Calculated properties

crystal & system & functional & largest lasting moment of a d shell in the paramagnet [μB] & largest instantaneous moment of a d shell [μB] \\
\hline
A15 AuV$_{3}$ & Sb$_\text{Au}$, dopant: Sb, 12.5% & PBEsol+DMFT & 0.525 & 1.984 \\